Computed values

When Si$_{2}$Cl$_{6}$ on clean Ta-terminated θ-TaN(0001) (adsorbed without dissociation, 1.12/nm²) is calculated with rev-vdW-DF2 (remark: the surface is metastable, as it has a lower form; at best metastable, as a reacted form is lower in r2SCAN+rVV10), the shortest bond from adsorbate Cl to surface Ta is 2.67 Å.
We ran PBEsol on r2SCAN geometries on the point defect Mg$_{\mathrm{i}}$ in ZrN (zirconium nitride) (Fm$\bar{3}$m) (remark: not checked against measurements) and found that its solution energy (against bulk Mg) is 8.61 eV.
We ran rev-vdW-DF2 on F ingress at the Si-terminated (011) face of IrSi (b < a < c, 1.3×10¹⁴ F atoms/cm², inward from the best on-surface site to the best site in the top 2.15 Å) (remark: not checked against measurements; the saddle leads to a state with a displaced host atom) and found that its overall barrier (without zero-point energy) is 5.56 eV, its zero-point correction to the barrier is -0.01 eV and its rate prefactor (300 °C) is 1.9e+12 s⁻¹.
When an O atom (neighbours Ga at 1.85 Å (which has 4 O), Zn at 2.00 Å (5 O), In at 2.24 Å (5 O); 2.35 Å from the defect) at an O vacancy with one H 4.0 Å away (charge 0; as H on metal; the missing O was bonded to 3 In and 1 Ga; the metals nearest to the vacant site are In at 1.8 Å, In at 1.9 Å, In at 2.5 Å, In at 3.3 Å and In at 3.4 Å) in amorphous In-Ga-Zn oxide (In:Ga:Zn = 4:1:1) is calculated with DFT-r2SCAN (remark: a learned potential made the glass; it may ionize in a larger cell; this form is never the stable one in HSE06), the net s spin on the atom (in its PAW sphere) is 0.007 electrons and the net p spin on the atom (in its PAW sphere) is 0.060 electrons.
We ran r2SCAN+rVV10 on the etch step (*Ge)(*GeH)GeI2 + HI(g) → (*Ge)GeI3 + *GeH2 (HI breaking the Ge-Ge chain bond; once the site has reacted with 1 HI) on H-Ge(110) surface with each top Ge atom singly terminated (in-plane cell area of 1.36 nm²) and found that its zero-point correction to the adsorption energy before reaction is 0.03 eV.
When crystalline AlAs (F-43m) containing 6.25 Cd_Al impurities per hundred Al sites (1.4×10²¹ cm⁻³) (non-SOC calculation, ordered array of neutral impurities, host at its undoped r2SCAN lattice constants) is calculated with LAK on r2SCAN geometries (remark: not checked against measurements), the Fermi level below the valence band edge (undoped host with as many holes in rigid bands) is 0.231 eV and the density of states at the Fermi level (undoped host with as many holes in rigid bands) is 8.9e+21 per eV per cm³.
We ran HSE06 on r2SCAN geometries on an O atom (bonded to 2 In, 1 Ga and 1 Zn; 2.45 Å from the defect) at an O vacancy with one H 2.2 Å away (charge -1; as H on metal; the missing O was bonded to 2 In and 1 Ga; the metals nearest to the vacant site are In at 1.4 Å, In at 1.9 Å, Ga at 2.9 Å, Zn at 3.0 Å and Ga at 3.1 Å) in low-density amorphous InGaZnO$_{4}$ (5.53 g/cm³) (remark: such values missed their lab check; a learned potential made the glass; it may ionize in a larger cell; metals trap two of the electrons, and in HSE06 such forms are almost never as stable as charge +1) and found that its quadrupole coupling C_Q of ¹⁷O is 3.14 MHz.
When a ferroelectric o-phase (Pca21) ZrO$_{2}$ (111) layer between two grounded Ru (0001) contacts (6 cation planes thick, hcp Ru strained to fit the film, abrupt single-domain model, polarization counted from cubic fluorite, with 1 O added for each outermost cation at its top interface, polarized toward the top interface) is calculated with r2SCAN+rVV10 (remark: not checked against measurements), the out-of-plane zero-field polarization of the structure in the film's middle (counted from cubic fluorite) is 37.2 μC/cm², the electric displacement field in the film's middle is 39.0 μC/cm², the out-of-plane strain in the film's middle (relative to the bulk at the same in-plane lattice) is 0.1 % and the mean out-of-plane polar cation-anion offset in the bulk is 0.17 Å.
When *WO(CH$_{3}$)Cl$_{3}$ + *H → *WOCl$_{3}$ + *CH$_{4}$ on W(110) is calculated with rev-vdW-DF2 (remark: this method puts whole depositions too far uphill), the reaction energy (each species adsorbed separately) is -0.25 eV.
When Zn_4 cluster on low-cristobalite SiO$_{2}$(101) with 4.9 single silanol groups per square nanometre (most favorable stacked or standing-up configuration) is calculated with r2SCAN+rVV10, the shortest Zn-Zn distance within the cluster is 2.49 Å, the shortest distance to a surface O atom is 2.26 Å, the net Bader charge on the cluster is 0.10 e, the net Hirshfeld spin moment on the cluster is 0.0 μB and the adhesion energy against the free cluster frozen in this shape (positive if bound) is 0.56 eV.
When the reaction Rh(acac)3* + H* → Rh(acac)2* + Hacac* on Rh(211) precovered with 10.1 H per nm² (1.78 nm² cell, Hacac: acetylacetone (enol), acac: acetylacetonate) is calculated with harmonic transition-state theory on optB88-vdW//rev-vdW-DF2 (remark: the same calculation in rev-vdW-DF2 missed its lab check on clean surfaces' barriers; the barrier may be too low, as DFT didn't follow the whole path; a lower path may have been missed; only an estimate, as no saddle converged; may be too fast, as any rise to the separated fragments isn't counted), the log10 of the forward rate constant in s⁻¹ (200 °C, per site at unit coverages) is -7.9, the log10 of the forward rate constant in s⁻¹ (300 °C, per site at unit coverages) is -4.2 and the log10 of the forward rate constant in s⁻¹ (400 °C, per site at unit coverages) is -1.6.
When Zn solute at the Σ5(001) twist GB in bcc Mo (dopant on Mo site, 1.01 dopant atoms/nm²) is calculated with r2SCAN + Landauer transport (remark: this method missed its lab check on pure metals' clean boundaries; may not be converged), the specific resistance added to the clean boundary's is 0.030 fΩ m², the specific resistance is 1.14 fΩ m², the mean electron reflection probability is 58.5 % and the Landauer conductance per area is 0.5126 ×10¹⁵ S/m².
When solute Cd atoms in MoC (molybdenum monocarbide) (P$\bar{6}$m2) (Δμ$_{i}$ ≤ 0 and vacancy E$_{f}$ ≥ 0 as the only bounds on the rich limits, no limits from other compounds) is calculated with optB86b-vdW on r2SCAN geometries (remark: the same calculation in r2SCAN missed its lab check), the equilibrium activation energy of diffusion by Mo vacancies, from its most stable site (Mo-rich) is 8.86 eV and the equilibrium activation energy of diffusion by Mo vacancies, from its most stable site (C-rich) is 8.41 eV.
When the removal of one surface atom as Pd(g) on clean Pd(111) surface after uptake of 7.6 F atoms/nm² (cell area 0.79 nm²) is calculated with r2SCAN+rVV10 (remark: not checked against measurements; a rebuilt layer, which a real surface needn't reach; an upper bound; its electronic state is in doubt; r2SCAN+rVV10's magnetism here may be an artefact), the removal energy (at the easiest site found, with any ligands taken from the surface) is 4.92 eV.
When a shorted capacitor of wurtzite Al0.67Sc0.33N (0001) between Mo(110) electrodes (8 cation planes thick, ordered alloy with zigzag chains of the rarer cation, at +1% biaxial strain, bcc Mo strained to fit the film, abrupt single-domain model) is calculated with LDA on r2SCAN+rVV10 geometries (remark: the same calculation in r2SCAN+rVV10 missed its lab check; includes any change in the interface's bonding), the change in the electron barrier on polarization switching (pointing away from the electrode minus toward it) is -0.27 eV.
We ran r2SCAN-D4//ωB97X-D3(BJ) on the gas-phase insertion pathway from SiCl(CH$_{3}$)$_{3}$ + SiF$_{2}$ to CH$_{3}$Si(CH$_{3}$)$_{2}$SiClF$_{2}$ (remark: the same calculation in ωB97M-V missed its lab check on activation energies) and found that its activation enthalpy at 298 K (from separated reactants, singlet path) is 43.3 kJ/mol.
We ran DFT-r2SCAN on a Zn atom (bonded to 4 O; to 5 O without the defect; 2.32 Å from the defect) at an O vacancy (charge +2; the missing O was bonded to 2 Ga and 1 Zn; nearest metals Ga at 1.8 Å, Zn at 2.3 Å, Ga at 2.4 Å, Ga at 3.1 Å and Ga at 3.1 Å) in amorphous oxide of Ga and Zn in the atomic ratio 2:1 (remark: not checked against measurements; a learned potential made the glass; without the cell's charged background, about 0.2 eV higher per unit of positive charge; with the core hole its sign may differ) and found that its initial-state Zn 1s binding-energy shift (relative to its element's mean in the defect-free film) is -0.18 eV and its initial-state Zn 1s binding-energy shift (relative to the same atom without the defect) is 0.49 eV.
When cubic In$_{2}$O$_{3}$ (space group Ia-3) in which B replaces 3.12% of the In atoms (9.5×10²⁰ cm⁻³) (periodically repeated neutral dopants, site with 6 O neighbors and point symmetry 1, r2SCAN lattice constants of the pristine host, no SOC) is calculated with LAK on r2SCAN geometries (remark: not checked against measurements; another form is close in energy, and other methods may prefer it), the shift of the valence band edge on doping (aligned at the host's cores) is 0.016 eV, the spectral weight kept by the valence band edge is 78 %, the share of the valence band edge on B is 0.0 %, the shift of the conduction band edge on doping (aligned at the host's cores) is 0.020 eV, the spectral weight kept by the conduction band edge is 94 % and the share of the conduction band edge on B is 0.3 %.
When As on C's site next to Be on C's site in C (Fd-3m) (charge 0, spin 1/2, about C3v symmetry, nucleus: Be with 3 C at 1.62 Å and 1 As at 1.89 Å, part of the defect, 1.89 Å from the atom with the most spin) is calculated with DFT-HSE06, the principal ⁹Be hyperfine value (smallest in size) is -51 MHz, the principal ⁹Be hyperfine value (middle in size) is -51 MHz and the principal ⁹Be hyperfine value (largest in size) is -55.4 MHz.
We ran DFT-r2SCAN on Sn on In's site next to Zn on In's site in bixbyite In2O3 (Ia-3) (charge 0, on the In site with 6 O at 2.13 to 2.23 Å and the In site with 6 O at 2.18 Å, atom: Sn with 6 O at 2.05 to 2.11 Å, part of the defect) and found that its Bader charge of Sn (ground state) is 2.50 e.
We ran DFT-r2SCAN on interstitial Ir (Ir$_{\mathrm{i}}$) diffusion in Ti (titanium) (P6$_{3}$/mmc) (remark: this method missed its lab check) and found that its energy of the highest saddle above the substitutional guest is 1.80 eV.
When vacancy-mediated Ga diffusion in TiSi$_{2}$ (titanium disilicide) (Cmcm) (replacing silicon, paired with a silicon vacancy, with a < c < b) is calculated with optB86b-vdW on r2SCAN geometries (remark: not checked against measurements; activation energies built on it missed their lab check), the migration barrier (along [100]) is 0.63 eV, the upper bound on the migration barrier (within the (010) plane) is 0.64 eV, the upper bound on the migration barrier (in all three dimensions) is 1.78 eV and the top of the highest hop in which the guest moves (above the lowest guest-vacancy pair) is 0.38 eV.
We ran PBEsol on HSE06 geometries on a nearest-neighbor Zr$_{\mathrm{Hf}}$–H$_{\mathrm{i}}$ pair in monoclinic hafnia (P2$_{1}$/c) (charge 0, spin 1/2, about C1 symmetry, nucleus: O with 3 Hf at 2.13 to 2.26 Å and 1 Zr at 2.17 Å, 2.17 Å from the atom with the most spin) (remark: this charge is never the stable one; the sign means little, as η is near 1) and found that its quadrupole coupling eQVzz/h of ¹⁷O is 0.47 MHz.
When a single Ni adatom at a B step (with a triangular microfacet) of Zr(0001) is calculated with DFT-PBEsol (remark: the same calculation in r2SCAN+rVV10 missed its lab check on metal adatoms; one such structure, met by chance), the adsorption energy from the free atom, once it has entered or rearranged the surface is -6.076 eV.
When Ni(cyclo[C(CHCH$_{3}$)CHCHCHCH])* → Ni* + cyclo[C(CHCH$_{3}$)CHCHCHCH]* on Al-terminated Ni$_{2}$Al$_{3}$(10$\bar{1}$1) is calculated with harmonic transition-state theory on optB88-vdW//rev-vdW-DF2 (remark: the same calculation in rev-vdW-DF2 missed its lab check on barriers; the surface itself rearranges; a lower minimum than the products' lies just after the saddle), the log10 of the backward rate constant in s⁻¹ (300 °C, per site at unit coverages) is 5.7.
We ran B2GP-PLYP-D3(BJ)//ωB97X-D3(BJ) on gaseous Nb(O)H(OiPr)2 (name: hydridodiisopropoxooxoniobium) (remark: not checked against measurements) and found that its vertical ionization energy is 10.32 eV, its adiabatic ionization energy (the cation is rearranged) is 7.18 eV, its adiabatic electron affinity is 0.33 eV and its anion vertical detachment energy is 1.10 eV.
We ran LAK on r2SCAN geometries on an O atom (bonded to 2 In and 2 Zn; 3.34 Å from the defect) at interstitial H (charge -1; as H on metal; nearest metals In at 2.0 Å, In at 2.1 Å, In at 2.8 Å, In at 3.0 Å and Zn at 3.0 Å) in amorphous oxide of In and Zn in the atomic ratio 2:1 (remark: such values missed their lab check; a learned potential made the glass; usually not the lowest form at this charge; includes a lasting rearrangement of the glass) and found that its quadrupole coupling C_Q of ¹⁷O is 1.73 MHz.
We ran transition-state theory on PBE0-D3(BJ) on r2SCAN+rVV10 geometries on one NO molecule in a-SiO$_{2}$ (1 OH per 6 Si, Si$_{36}$O$_{75}$H$_{6}$ supercell) (remark: not checked against measurements; the glass is a bond-switching model; the search can miss sites where the gas takes an electron or reacts; uncertain by an order of magnitude or more; a real film may be far more permeable; in some cells the top is approximate, as no saddle converged, or what the saddle joins is unconfirmed) and found that its log10 of the permeability in mol/(m s Pa) (dilute gas, 25 °C, median over 5 cells) is -26.7, its log10 of the permeability in mol/(m s Pa) (dilute gas, 200 °C, median over 5 cells) is -22.5 and its log10 of the permeability in mol/(m s Pa) (dilute gas, 400 °C, median over 5 cells) is -20.2.
We ran ωB97M-V/SMD//B3LYP-D4 on the second transition state in the aqueous cleavage of the Ti-O bond of Ti(OH)2F-OTi(OH)3 (a cluster model of TiO2) by HCl (3 further explicit waters, etchant at 1 mol/L, its parts already together, a path on which the metal first binds the new group; at this point: Ti-O breaks) and found that its intrinsic atomic orbital charge on the central Ti is 1.36 e and its intrinsic atomic orbital charge on the leaving O is -0.78 e.
We ran BEEF-vdW on rev-vdW-DF2 geometries on an ordered monolayer of the amine C4H11N (R-NH2 → RNH2*, R = butyl) on bare AlN(10-10) (4.32 molecules per nm², 2 per cell) (remark: not checked against measurements; protons moved, so the layer isn't quite the equation's product) and found that its reaction energy per molecule (from the uncoated surface and the gas, negative if favourable) is -2.46 eV.
We ran HSE06-D3(BJ)//r2SCAN+rVV10 on the reaction O-H* + SiH3(NiPr2) → O-SiH3* + HNiPr2 (first ligand exchange) on hydroxylated wurtzite ZnO(0001), with 5.6 bridging OH per nm² (1.08 nm² cell) (remark: r2SCAN+rVV10 missed its lab check on barriers; a barrierless path may exist; a higher saddle may lie on the way; other bonds change too; the polar slab has an unscreened field) and found that its activation barrier (from the adsorbed state) is 0.32 eV.
When the reaction O-H* + WF6 → O-WF5* + HF (first ligand exchange) on chlorinated α-Al2O3(0001), with 5.1 terminal Cl and 5.1 bridging OH per nm² (1.37 nm² cell) is calculated with RPBE//r2SCAN+rVV10 (remark: not checked against measurements; includes a rearrangement of the surface), the adsorption energy before reaction (negative if bound) is 0.85 eV.